First-principles data

amorphous TiO2 with 4.1 OH/nm², reaction O-[C4H12NSi]* + Ru(EtCp)2 → O-Ru(EtCp)* + [C4H12NSi]EtCp* (Ru(EtCp)2 = bis(ethylcyclopentadienyl)ruthenium) at a full inhibitor layer of bis(dimethylamino)dimethylsilane (bound by SiMe2(NMe2)2 + H* → SiC4H12N* + C2H7N; 2.0 per nm²), 1.46 nm² periodic slab, gas held at 10 Pa by transition-state theory on optB88-vdW//r2SCAN+rVV10 (remark: not checked against measurements; one patch of a glass that a learned potential made; the product can fall back, so it assumes a further step that takes 1 s; with estimated vibrations) → log10 of the net rate per site in s⁻¹, ignoring competing reactions (150 °C) -30.4, log10 of the net rate per site in s⁻¹, ignoring competing reactions (250 °C) -27.4, log10 of the net rate per site in s⁻¹, ignoring competing reactions (350 °C) -25.4